O vacancy with added H and F near the interface of monoclinic HfO2(001) on amorphous SiO2, within monoclinic HfO2, 0.7 Å away from interface no. 1 by HISS (remark: one site in one model; shallow levels aren't counted) → q_stable at EF = E_VBM of monoclinic HfO2 2 e, thermodynamically stable charge q with EF at EC of monoclinic HfO2 0.00 e